Relaxed structures from a DFT study of a Si vacancy near the interface of SiO2 on Si(111)

They can include metastable forms and reference structures, such as a clean host or a free molecule. Learned potentials proposed many of the starting structures, and made any amorphous part.

A periodic cell (H6O85Si181, charge +2), relaxed in r2SCAN:
272
Lattice="11.5491 0 0 0 13.3358 0 -0.2515 0.7446 30.4363" pbc="T T T"
Si 7.576 0.197 0.626
Si 9.54 3.628 0.569
Si 11.42 0.287 0.682
Si 1.956 3.45 0.712
Si 0.027 6.893 0.705
Si 3.75 6.934 0.705
Si 1.844 10.276 0.71
Si 5.588 10.332 0.695
Si 9.579 10.252 0.653
Si 3.766 0.394 0.754
Si 5.671 3.6 0.798
Si 7.614 6.845 0.81
Si 7.584 9.164 1.339
Si 7.643 2.46 1.385
Si 11.463 2.511 1.439
Si 1.84 12.526 1.422
Si 1.9 5.719 1.47
Si 9.61 5.813 1.483
Si 3.74 9.149 1.522
Si 11.489 9.132 1.478
Si 5.656 12.526 1.513
Si 9.523 12.471 1.452
Si 5.658 5.82 1.56
Si 3.823 2.503 1.738
Si 7.639 2.477 3.779
Si 11.469 2.502 3.817
Si 1.871 5.78 3.84
Si 9.581 5.815 3.838
Si 11.472 9.143 3.833
Si 7.611 9.167 3.75
Si 1.841 12.508 3.801
Si 9.535 12.486 3.813
Si 5.681 5.829 3.897
Si 3.763 9.153 3.868
Si 5.679 12.508 3.865
Si 3.787 2.496 4.032
Si 9.552 1.375 4.607
Si 7.638 4.705 4.597
Si 1.843 8.018 4.625
Si 5.708 8.066 4.632
Si 9.53 8.052 4.603
Si 3.752 11.391 4.636
Si 7.615 11.377 4.612
Si 11.471 11.38 4.599
Si 1.824 1.373 4.662
Si 5.742 1.378 4.683
Si 3.78 4.73 4.727
Si 11.488 4.706 4.65
Si 1.833 1.373 7.022
Si 5.726 1.381 7.032
Si 9.551 1.379 6.974
Si 7.637 4.717 6.963
Si 11.484 4.715 7.003
Si 1.85 8.031 6.986
Si 5.711 8.065 6.992
Si 9.541 8.053 6.981
Si 3.765 11.392 6.998
Si 7.627 11.39 6.986
Si 11.469 11.384 6.964
Si 3.783 4.726 7.06
Si 3.778 0.279 7.801
Si 7.644 0.275 7.815
Si 11.456 0.257 7.793
Si 1.85 3.604 7.803
Si 5.728 3.613 7.792
Si 9.551 3.602 7.759
Si 7.622 6.937 7.784
Si 11.469 6.94 7.789
Si 3.787 6.955 7.8
Si 1.837 10.261 7.757
Si 5.701 10.288 7.779
Si 9.552 10.278 7.776
Si 5.737 3.62 10.144
Si 9.556 3.608 10.11
Si 1.831 10.258 10.114
Si 5.709 10.292 10.137
Si 9.557 10.289 10.145
Si 3.78 0.281 10.171
Si 7.637 0.3 10.186
Si 11.455 0.259 10.155
Si 1.856 3.611 10.153
Si -0.071 6.939 10.159
Si 3.795 6.949 10.155
Si 7.622 6.943 10.155
Si -0.082 2.494 10.905
Si 3.803 2.533 10.918
Si 1.872 5.836 10.943
Si 9.544 5.817 10.916
Si 3.775 9.18 10.901
Si 7.635 9.18 10.923
Si 1.84 12.471 10.904
Si 7.656 2.541 10.986
Si 5.704 5.821 10.971
Si -0.084 9.158 10.958
Si 5.715 12.507 10.953
Si 9.531 12.501 10.99
Si -0.072 2.494 13.249
Si 3.758 9.197 13.244
Si 3.818 2.556 13.269
Si 1.885 5.837 13.308
Si 9.554 5.813 13.27
Si -0.083 9.154 13.333
Si 7.653 9.184 13.281
Si 1.829 12.454 13.251
Si 5.724 12.505 13.317
Si 7.68 2.583 13.373
Si 5.693 5.827 13.351
Si 9.506 12.51 13.365
Si 1.892 1.376 13.879
Si 5.74 1.434 14.02
Si -0.049 4.713 14.032
Si 5.706 8.084 13.984
Si 9.534 8.005 14.094
Si 1.882 8.062 14.092
Si 3.78 11.396 14.061
Si 11.43 11.383 14.108
Si 9.579 1.418 14.157
Si 3.772 4.737 14.236
Si 7.6 11.363 14.212
Si 7.636 4.825 14.261
Si 1.915 1.292 16.162
Si 5.803 1.436 16.342
Si 5.668 8.113 16.273
Si 0.034 4.713 16.367
Si 9.37 7.675 16.434
Si 1.899 8.078 16.448
Si 3.749 11.385 16.405
Si 9.597 1.468 16.536
Si 11.307 11.28 16.461
Si 8.074 5.404 16.618
Si 7.561 11.321 16.633
Si 3.692 4.741 16.694
Si 0.025 13.588 17.117
Si 3.852 13.645 17.081
Si 1.787 3.395 17.195
Si -0.02 6.915 17.19
Si 1.776 10.319 17.162
Si 7.657 13.643 17.227
Si 9.702 3.756 17.329
Si 9.399 9.958 17.321
Si 5.577 10.178 17.334
Si 5.581 3.558 17.424
Si 3.908 7.061 17.359
O 6.672 5.073 17.733
H 3.829 13.694 18.56
O 0.486 13.768 18.692
O 7.439 0.534 18.84
O 1.501 2.965 18.768
O 1.659 10.37 18.79
O 4.259 7.427 18.946
O 5.255 9.884 18.939
O 5.856 3.31 19.049
O 9.942 3.837 18.97
O 9.5 9.739 18.952
Si 6.482 4.749 19.511
Si 0.222 6.833 19.529
Si 1.158 1.606 19.595
H 1.321 5.891 19.845
Si 4.575 8.736 19.898
O 8.08 11.635 19.975
O 7.943 5.042 20.055
O 10.356 6.231 20.137
O 0.609 8.315 20.114
Si 9.56 4.817 20.213
Si 1.636 9.58 20.198
Si 8.036 13.231 20.191
O 2.497 1.028 20.278
Si 8.937 10.322 20.361
O 9.498 0.501 20.451
O 5.386 5.367 20.517
O 3.156 9.156 20.528
O 0.099 1.925 20.76
O 8.003 9.257 21.12
O 5.565 8.487 21.163
O 1.186 10.643 21.311
O 10.133 10.698 21.346
O 7.13 13.584 21.44
Si 10.64 0.902 21.512
O 4.745 1.305 21.518
O 9.796 4.137 21.633
Si 3.153 1.409 21.702
O -0.137 12.896 21.948
Si -0.095 11.285 22.043
O 2.732 2.923 22.102
Si 6.718 9.174 22.104
Si 5.244 5.52 22.16
Si 5.992 0.803 22.401
O 1.437 6.832 22.527
O 6.683 6.116 22.576
O 3.979 6.431 22.634
O 6.272 10.633 22.635
O 10.088 1.782 22.759
Si 10.411 3.374 22.923
O 5.193 4.091 22.909
H 0.66 7.231 22.927
O 2.616 13.751 22.866
O 0.43 3.631 23.048
O 6.608 1.982 23.3
O 5.507 12.981 23.384
Si 1.966 3.417 23.45
Si 2.608 6.343 23.543
O 7.096 8.397 23.487
O -0.054 10.835 23.576
Si 5.998 11.559 23.934
Si 5.998 3.266 24.048
O 2.527 4.804 23.999
Si 7.031 6.856 23.972
O 9.783 3.982 24.264
Si 2.201 0.708 24.416
O 2.196 2.313 24.609
O 8.427 6.29 24.593
O 7.242 4.023 24.716
O 0.692 13.565 24.671
O 2.411 7.146 24.95
O 4.782 11.043 24.852
O 7.314 11.731 24.871
H 9.808 13.042 24.893
O 5.793 6.544 24.993
Si 0.69 10.573 24.98
O 2.263 10.907 24.952
Si 8.636 4.739 25.084
O 4.978 2.891 25.246
O 0.59 8.998 25.267
O 3.251 13.279 25.383
Si 3.503 11.688 25.611
Si 11.058 13.032 25.646
Si 1.498 7.917 26.051
O -0.022 11.525 26.075
Si 7.543 11.976 26.459
Si 5.733 6.24 26.595
O 8.989 4.653 26.655
Si 5.059 3.231 26.834
O 7.577 13.548 26.825
O 0.378 7.109 26.932
O 8.938 11.277 26.889
O 10.91 13.964 26.946
O 5.788 4.674 26.979
O 7.042 7.006 27.114
O 2.495 8.586 27.141
O 4.378 6.795 27.243
O 3.73 11.464 27.201
O 6.354 11.307 27.296
O 3.609 3.288 27.525
O 5.886 2.08 27.592
O 10.894 3.158 27.779
O 10.644 9.352 27.771
Si 7.271 1.341 27.939
O 1.533 1.771 27.907
O 8.439 2.426 27.903
Si 9.383 3.719 27.918
Si -0.067 1.667 28.026
O 9.482 7.029 28.041
Si 10.925 7.762 28.038
Si 3.779 8.085 27.989
O 4.905 9.237 28
Si 5.001 10.848 28.004
Si 9.32 10.246 28.07
O 8.075 9.212 28.226
Si 7.981 7.6 28.253
Si 2.678 2.627 28.657
O 9.235 4.468 29.351
O 9.479 11.078 29.447
O 7.207 14.052 29.43
O 11.058 1.099 29.481
O 0.012 7.587 29.511
O 3.386 7.695 29.5
O 5.034 11.344 29.533
O 3.51 1.579 29.591
O 1.995 3.813 29.556
O 7.297 7.193 29.648
H 1.611 10.974 29.654
H 5.258 4.356 29.752

A periodic cell (H6O85Si181, charge +2), relaxed in r2SCAN:
272
Lattice="11.5491 0 0 0 13.3358 0 -0.2515 0.7446 30.4363" pbc="T T T"
Si 7.559 0.199 0.629
Si 9.512 3.625 0.572
Si 11.405 0.289 0.682
Si 1.929 3.455 0.723
Si 0.004 6.894 0.703
Si 3.722 6.929 0.696
Si 1.819 10.276 0.713
Si 5.573 10.328 0.698
Si 9.563 10.256 0.658
Si 3.746 0.396 0.76
Si 5.641 3.597 0.802
Si 7.592 6.844 0.801
Si 7.563 9.16 1.333
Si 7.612 2.46 1.387
Si 11.433 2.512 1.44
Si 1.816 12.525 1.421
Si 1.87 5.721 1.474
Si 5.631 5.82 1.549
Si 9.582 5.813 1.477
Si 3.714 9.143 1.516
Si 11.464 9.129 1.482
Si 5.632 12.524 1.505
Si 9.502 12.476 1.452
Si 3.79 2.503 1.745
Si 7.575 9.165 3.746
Si 7.601 2.479 3.78
Si 11.43 2.505 3.819
Si 1.83 5.783 3.845
Si 9.543 5.816 3.834
Si 11.434 9.143 3.839
Si 1.805 12.508 3.799
Si 9.501 12.493 3.813
Si 5.644 5.831 3.889
Si 3.723 9.148 3.87
Si 5.644 12.508 3.858
Si 3.749 2.498 4.037
Si 9.511 1.38 4.61
Si 7.598 4.707 4.592
Si 11.445 4.708 4.65
Si 1.798 8.014 4.638
Si 5.67 8.062 4.631
Si 9.489 8.051 4.6
Si 3.714 11.388 4.625
Si 7.577 11.377 4.6
Si 11.431 11.383 4.595
Si 1.783 1.372 4.657
Si 5.7 1.377 4.676
Si 3.74 4.732 4.723
Si 1.784 1.375 7.016
Si 5.679 1.381 7.024
Si 9.502 1.39 6.98
Si 7.59 4.723 6.96
Si 11.43 4.719 7.005
Si 1.786 8.026 7.008
Si 5.662 8.06 6.995
Si 9.487 8.055 6.979
Si 3.719 11.389 6.988
Si 7.582 11.39 6.973
Si 11.421 11.39 6.958
Si 3.733 4.73 7.056
Si 1.784 10.265 7.746
Si 3.729 0.277 7.786
Si 7.593 0.273 7.8
Si 11.406 0.263 7.79
Si 1.796 3.605 7.793
Si 5.678 3.614 7.774
Si 9.498 3.614 7.77
Si 7.575 6.936 7.793
Si 11.39 6.933 7.814
Si 3.732 6.954 7.805
Si 5.655 10.286 7.763
Si 9.503 10.281 7.767
Si 1.795 3.615 10.142
Si 5.68 3.622 10.124
Si 9.491 3.627 10.13
Si 1.774 10.266 10.098
Si 5.657 10.288 10.119
Si 9.503 10.295 10.136
Si 3.726 0.283 10.154
Si 7.58 0.293 10.168
Si 11.402 0.271 10.153
Si 3.724 6.95 10.162
Si 7.564 6.942 10.173
Si 11.369 6.929 10.201
Si 3.746 2.536 10.892
Si 11.404 2.508 10.903
Si 1.783 5.84 10.923
Si 3.711 9.189 10.874
Si 7.584 9.187 10.919
Si 11.407 9.165 10.947
Si 1.786 12.479 10.89
Si 5.657 12.499 10.927
Si 7.592 2.531 10.959
Si 5.643 5.817 10.961
Si 9.433 5.8 11.043
Si 9.477 12.508 10.975
Si 3.768 2.567 13.238
Si 3.7 9.201 13.211
Si 1.782 12.468 13.236
Si 11.421 2.509 13.252
Si 7.586 2.557 13.338
Si 5.608 5.803 13.337
Si 1.757 5.857 13.276
Si 7.593 9.204 13.283
Si 11.405 9.165 13.318
Si 5.657 12.482 13.286
Si 9.453 12.523 13.351
Si 9.361 5.761 13.468
Si 1.843 1.394 13.848
Si 5.633 8.083 13.905
Si 5.671 1.389 13.986
Si 3.718 11.394 14.049
Si 9.517 1.433 14.129
Si 11.398 4.716 14.066
Si 9.466 8.03 14.104
Si 1.818 8.075 14.06
Si 11.381 11.404 14.085
Si 3.646 4.771 14.162
Si 7.547 11.388 14.203
Si 7.365 4.667 14.466
Si 1.945 1.395 16.127
Si 5.59 8.158 16.207
Si 5.778 1.519 16.302
Si 0.094 4.806 16.396
Si 1.883 8.132 16.416
Si 11.367 11.411 16.442
Si 3.743 11.45 16.4
Si 9.582 1.394 16.522
Si 9.556 8.008 16.464
Si 3.812 4.83 16.582
Si 7.544 11.388 16.63
Si 5.997 3.868 16.75
Si 0.111 13.669 17.104
Si 3.854 13.714 17.057
Si 1.917 3.465 17.205
Si -0.002 7.005 17.234
Si 7.448 7.208 17.154
Si 1.782 10.371 17.155
Si 7.582 13.698 17.247
Si 3.84 7.118 17.337
Si 9.486 10.217 17.339
Si 5.557 10.251 17.311
Si 10.054 3.501 17.427
O 6.554 4.141 18.289
H 3.803 13.76 18.535
O 7.057 6.641 18.625
O 0.546 0.491 18.684
O 1.586 3.006 18.768
O 1.658 10.381 18.782
O 7.398 0.588 18.863
O 4.174 7.473 18.931
O 5.277 9.882 18.905
O 9.932 3.839 18.999
O 9.57 9.895 18.957
Si 6.726 5.26 19.471
Si 1.228 1.648 19.604
Si 0.294 6.874 19.552
H 1.4 5.924 19.806
Si 4.577 8.758 19.882
O 8.067 11.696 20.006
O 10.429 6.252 20.115
O 0.667 8.34 20.165
Si 1.664 9.631 20.21
Si 8.05 13.295 20.199
O 2.549 1.057 20.3
Si 9.656 4.837 20.293
O 8.057 4.983 20.317
O 9.534 0.55 20.391
Si 8.947 10.391 20.375
O 5.458 5.306 20.484
O 3.193 9.246 20.545
O 0.142 1.965 20.746
O 5.586 8.478 21.125
O 8.019 9.272 21.063
O 1.181 10.698 21.3
O 10.114 10.75 21.399
Si 10.662 0.942 21.48
O 4.793 1.323 21.541
O 7.208 13.672 21.482
Si 3.199 1.413 21.735
O 10.101 4.189 21.664
O -0.122 12.939 21.933
Si 5.27 5.467 22.123
Si 6.745 9.163 22.066
Si -0.089 11.331 22.056
O 2.765 2.917 22.157
Si 6.027 0.808 22.44
O 1.428 6.676 22.512
O 6.68 6.106 22.57
O 3.984 6.366 22.589
O 6.311 10.619 22.608
O 10.086 1.8 22.729
O 5.225 4.051 22.895
H 0.645 7.063 22.913
O 2.663 13.733 22.877
Si 10.494 3.358 22.988
O 0.501 3.502 23.265
O 6.61 1.944 23.404
O 7.124 8.384 23.446
O 5.524 12.937 23.352
Si 2.635 6.29 23.537
Si 2.063 3.373 23.556
O -0.029 10.879 23.584
Si 6.027 11.526 23.919
Si 7.035 6.851 23.958
Si 6.007 3.268 24.078
O 2.608 4.776 24.08
O 9.78 3.987 24.269
Si 2.279 0.67 24.442
O 8.434 6.298 24.585
O 2.36 2.262 24.685
O 7.247 4.043 24.726
O 0.753 13.578 24.69
O 4.816 10.98 24.829
O 2.403 7.158 24.903
O 2.291 10.868 24.935
O 7.331 11.72 24.866
H 9.864 13.046 24.876
O 5.799 6.55 24.986
Si 0.711 10.575 24.983
Si 8.642 4.753 25.091
O 4.98 2.938 25.277
O 0.583 9.001 25.258
O 3.321 13.213 25.385
Si 3.543 11.62 25.601
Si 11.104 13.042 25.649
Si 1.503 7.916 26.029
O 0.023 11.537 26.085
Si 7.549 11.965 26.459
Si 5.745 6.251 26.593
O 8.994 4.667 26.66
O 7.551 13.536 26.827
Si 5.068 3.26 26.867
O 0.387 7.114 26.924
O 8.953 11.283 26.891
O 10.926 13.978 26.941
O 5.822 4.692 27.005
O 7.045 7.041 27.098
O 2.512 8.581 27.111
O 4.376 6.783 27.232
O 3.75 11.396 27.19
O 6.367 11.267 27.285
O 5.884 2.09 27.608
O 3.621 3.328 27.559
O 10.89 3.17 27.785
O 10.654 9.358 27.77
Si 7.267 1.339 27.937
O 1.538 1.797 27.899
O 8.443 2.416 27.87
Si 9.375 3.718 27.918
Si -0.061 1.681 28.028
O 9.485 7.037 28.029
Si 10.93 7.766 28.032
Si 3.775 8.067 27.987
O 4.92 9.2 28.033
Si 5.021 10.81 28.012
Si 9.332 10.254 28.077
O 8.088 9.222 28.24
Si 7.986 7.61 28.251
Si 2.673 2.649 28.669
O 7.214 0.721 29.43
O 9.204 4.457 29.353
O 11.062 1.105 29.477
O 0.005 7.587 29.509
O 3.35 7.674 29.488
O 9.486 11.086 29.452
O 5.044 11.335 29.529
O 3.494 1.59 29.599
O 1.973 3.825 29.566
O 7.292 7.19 29.637
H 1.581 10.97 29.657
H 5.224 4.347 29.757

A periodic cell (H6O85Si181, charge +2), relaxed in r2SCAN:
272
Lattice="11.5491 0 0 0 13.3358 0 -0.2515 0.7446 30.4363" pbc="T T T"
Si 7.577 0.207 0.625
Si 9.531 3.631 0.566
Si 11.421 0.294 0.679
Si 1.948 3.462 0.72
Si 0.022 6.9 0.711
Si 3.74 6.938 0.707
Si 1.838 10.285 0.709
Si 5.59 10.337 0.695
Si 9.58 10.262 0.655
Si 3.765 0.405 0.759
Si 5.66 3.61 0.803
Si 7.609 6.853 0.812
Si 7.581 9.172 1.339
Si 7.631 2.47 1.385
Si 11.452 2.519 1.436
Si 1.836 12.534 1.418
Si 1.889 5.726 1.48
Si 9.601 5.817 1.48
Si 11.484 9.139 1.48
Si 3.734 9.156 1.515
Si 5.653 12.534 1.504
Si 9.52 12.483 1.45
Si 5.65 5.83 1.56
Si 3.811 2.513 1.744
Si 7.625 2.49 3.779
Si 11.453 2.514 3.817
Si 1.855 5.789 3.85
Si 9.566 5.825 3.837
Si 7.599 9.182 3.752
Si 11.46 9.155 3.835
Si 1.828 12.52 3.796
Si 9.523 12.504 3.811
Si 5.667 5.841 3.898
Si 3.749 9.163 3.865
Si 5.669 12.522 3.857
Si 3.773 2.508 4.037
Si 9.534 1.39 4.61
Si 7.622 4.717 4.598
Si 1.828 8.026 4.629
Si 5.694 8.077 4.629
Si 9.515 8.063 4.6
Si 3.74 11.403 4.623
Si 7.601 11.396 4.609
Si 11.455 11.396 4.59
Si 1.807 1.384 4.657
Si 5.726 1.389 4.679
Si 3.765 4.74 4.731
Si 11.468 4.716 4.655
Si 1.811 1.387 7.017
Si 5.708 1.395 7.029
Si 9.528 1.401 6.98
Si 7.617 4.733 6.965
Si 11.457 4.728 7.011
Si 1.824 8.042 6.992
Si 5.691 8.078 6.991
Si 9.519 8.069 6.977
Si 3.748 11.407 6.983
Si 7.609 11.415 6.986
Si 11.447 11.404 6.951
Si 3.763 4.738 7.065
Si 1.813 10.281 7.731
Si 3.757 0.292 7.79
Si 7.622 0.301 7.827
Si 11.433 0.275 7.789
Si 1.826 3.615 7.801
Si 5.71 3.623 7.79
Si 9.523 3.62 7.777
Si 3.766 6.965 7.8
Si 7.603 6.952 7.784
Si 11.436 6.951 7.797
Si 5.682 10.304 7.763
Si 9.531 10.297 7.766
Si 5.715 3.635 10.145
Si 9.518 3.635 10.138
Si 1.805 10.284 10.079
Si 5.687 10.307 10.118
Si 9.532 10.312 10.133
Si 3.756 0.298 10.159
Si 7.611 0.335 10.207
Si 11.429 0.281 10.151
Si 1.826 3.624 10.152
Si 3.764 6.962 10.155
Si 7.597 6.962 10.158
Si 11.433 6.955 10.174
Si 3.778 2.547 10.908
Si 11.433 2.514 10.907
Si 1.833 5.849 10.93
Si 3.737 9.204 10.856
Si 7.612 9.203 10.913
Si 11.445 9.187 10.934
Si 1.814 12.49 10.886
Si 5.69 12.519 10.936
Si 7.622 2.579 11.043
Si 5.682 5.833 10.963
Si 9.498 5.835 10.969
Si 9.505 12.522 10.981
Si 3.714 9.224 13.185
Si 1.806 12.481 13.233
Si -0.106 2.516 13.256
Si 3.786 2.576 13.26
Si 9.478 5.846 13.348
Si 1.834 5.861 13.29
Si 5.672 5.854 13.338
Si -0.098 9.198 13.3
Si 7.62 9.21 13.272
Si 5.697 12.513 13.295
Si 9.476 12.539 13.354
Si 7.627 2.67 13.467
Si 1.86 1.397 13.859
Si 5.634 8.126 13.899
Si 5.699 1.434 14.013
Si -0.099 4.733 14.032
Si 3.745 11.407 14.031
Si 1.849 8.086 14.058
Si 9.529 8.071 14.077
Si 11.408 11.421 14.09
Si 9.538 1.447 14.155
Si 3.734 4.768 14.187
Si 7.576 11.389 14.201
Si 7.555 4.941 14.472
Si 1.914 1.304 16.14
Si 5.679 8.038 16.194
Si 5.718 1.296 16.332
Si 0.032 4.764 16.369
Si 9.485 7.87 16.427
Si 1.886 8.056 16.416
Si 3.746 11.3 16.374
Si 11.342 11.315 16.446
Si 9.58 1.342 16.536
Si 3.711 4.789 16.637
Si 7.559 11.308 16.626
Si 7.45 6.587 16.722
Si 1.767 10.287 17.143
Si 3.778 13.536 17.073
Si 0.076 13.575 17.123
Si 1.809 3.388 17.192
Si 5.509 3.428 17.228
Si -0.026 6.953 17.204
Si 3.876 7.086 17.33
Si 5.592 10.131 17.291
Si 9.461 10.069 17.323
Si 7.601 13.602 17.265
Si 9.969 3.487 17.391
O 7 6.122 18.254
O 6.274 3.707 18.628
H 3.762 13.609 18.55
O 0.534 13.769 18.695
O 1.517 2.972 18.767
O 1.655 10.344 18.77
O 7.406 0.532 18.871
O 4.219 7.44 18.918
O 5.29 9.849 18.901
O 9.874 3.821 18.97
O 9.553 9.809 18.953
Si 6.65 5.082 19.468
Si 0.252 6.835 19.53
Si 1.199 1.606 19.606
H 1.344 5.876 19.812
Si 4.587 8.73 19.877
O 8.083 11.646 20.003
O 10.378 6.226 20.097
O 0.648 8.3 20.139
Si 1.655 9.584 20.194
Si 8.05 13.241 20.212
O 2.548 1.054 20.283
Si 9.606 4.808 20.27
O 8.002 4.943 20.314
O 9.523 0.512 20.42
Si 8.952 10.333 20.368
O 5.426 5.35 20.5
O 3.185 9.192 20.52
O 0.131 1.918 20.761
O 5.58 8.471 21.138
O 8.017 9.239 21.085
O 1.187 10.653 21.291
O 10.127 10.697 21.382
Si 10.655 0.901 21.504
O 4.79 1.305 21.528
O 7.188 13.611 21.485
O 10.062 4.143 21.632
Si 3.196 1.406 21.721
O -0.129 12.894 21.944
Si -0.085 11.284 22.049
O 2.771 2.911 22.143
Si 5.266 5.49 22.139
Si 6.737 9.157 22.078
Si 6.021 0.794 22.434
O 1.428 6.702 22.53
O 6.682 6.116 22.581
O 3.984 6.384 22.617
O 6.306 10.623 22.606
O 10.092 1.774 22.75
O 5.225 4.064 22.896
H 0.645 7.086 22.931
O 2.656 13.727 22.863
Si 10.486 3.344 22.967
O 0.496 3.511 23.218
O 6.616 1.952 23.368
O 5.518 12.945 23.375
Si 2.053 3.37 23.533
O 7.108 8.394 23.47
Si 2.63 6.294 23.551
O -0.022 10.835 23.578
Si 6.026 11.526 23.922
Si 7.035 6.856 23.971
Si 6.014 3.267 24.065
O 2.597 4.769 24.067
O 9.786 3.993 24.247
Si 2.27 0.663 24.427
O 8.437 6.299 24.589
O 2.339 2.258 24.665
O 7.256 4.034 24.72
O 0.746 13.562 24.675
O 4.818 10.978 24.833
O 2.41 7.141 24.93
O 2.294 10.855 24.94
O 7.336 11.716 24.863
H 9.86 13.039 24.883
O 5.802 6.547 25
Si 0.714 10.556 24.983
Si 8.649 4.75 25.081
O 4.992 2.923 25.266
O 0.589 8.985 25.274
O 3.311 13.209 25.375
Si 3.542 11.619 25.601
Si 11.105 13.032 25.645
Si 1.508 7.904 26.048
O 0.022 11.525 26.077
Si 7.557 11.962 26.455
O 9.011 4.664 26.649
Si 5.753 6.242 26.604
O 7.567 13.533 26.823
Si 5.077 3.249 26.855
O 0.392 7.103 26.94
O 8.96 11.277 26.887
O 10.944 13.969 26.939
O 5.829 4.68 27
O 7.055 7.026 27.112
O 2.517 8.573 27.127
O 3.755 11.403 27.191
O 4.388 6.776 27.251
O 6.374 11.27 27.282
O 3.628 3.319 27.546
O 5.891 2.08 27.601
O 10.901 3.163 27.778
O 10.66 9.353 27.775
Si 7.278 1.338 27.931
O 1.55 1.792 27.907
O 8.449 2.42 27.86
Si 9.388 3.717 27.909
Si -0.05 1.675 28.025
O 9.492 7.033 28.048
Si 10.937 7.762 28.044
Si 3.787 8.066 27.996
O 4.928 9.204 28.029
Si 5.028 10.814 28.009
Si 9.338 10.251 28.076
O 8.093 9.22 28.238
Si 7.992 7.608 28.26
Si 2.687 2.65 28.667
O 9.22 4.455 29.346
O 7.231 0.726 29.427
O 9.493 11.088 29.449
O 11.069 1.104 29.476
O 0.02 7.591 29.518
O 3.368 7.681 29.501
O 5.057 11.34 29.527
O 3.514 1.598 29.598
O 1.992 3.831 29.562
O 7.298 7.199 29.649
H 1.599 10.981 29.653
H 5.242 4.366 29.757
